DFT results

Compound; Symmetry; Case; Method; Remark; Result
one hafnium atom incorporated on the aluminum sublattice in the outermost plane of the aluminum-terminated (100) face of NiAl; -; -; RPBE on rescaled rev-vdW-DF2 geometries; the same calculation in rev-vdW-DF2 missed its lab check on pure metals; segregation energy (from the like site 5.7 Å deep, negative if this site is favored) -0.69 eV
Si/Ti-terminated Ti₅Si₃(0001) with one Si atom 2.6 Å below the surface replaced by I; -; -; BEEF-vdW on rescaled rev-vdW-DF2 geometries; "the same calculation in rev-vdW-DF2 missed its lab check on pure metals; reference state: run without spin, though it may be magnetic"; segregation energy (from the like site 5.1 Å deep, negative if this site is favored) -0.06 eV
hexagonal Hf; No. 194; W replacing Hf at the I2 fault, (0001) plane,; r2SCAN; "not checked against measurements; a lower structure may be missing"; segregation energy (on the site nearest the fault plane, negative if bound) -0.260 eV
hexagonal Re; No. 194; V replacing Re at the I2 fault, (0001) plane,; RPBE on r2SCAN geometries; not checked against measurements; segregation energy (on the site nearest the fault plane, negative if bound) -0.323 eV